(101) surface of α-cristobalite SiO2 with 4.9 Q³ silanols/nm², band of the antisymmetric C-H stretch of CH3 bonded to C (the higher in wavenumber of 2 such; one mode per cell) at the reacting site after the step O-MoCl4* + BEt3 → O-MoEtCl3* + BEt2Cl (earlier: MoCl5 binds at O-H and loses Cl as HCl), 1.6 nm² surface cell / r2SCAN+rVV10 (remark: the product may have lower forms) / average length of the stretching bonds 1.095 Å / interatomic force constant along the bond axis, from the Cartesian Hessian 29.4 eV/Å²
bare ruthenium (0001) substrate, band of the symmetric C-H stretch of CH3 bonded to N (3 modes per cell) at the reacting site after the step Ta(NMe2)5 → Ta(NMe2)4* + NMe2*, 1.0 nm² surface cell / PBEsol (remark: another conformer than in r2SCAN+rVV10; the product may have lower forms) / average length of the stretching bonds 1.114 Å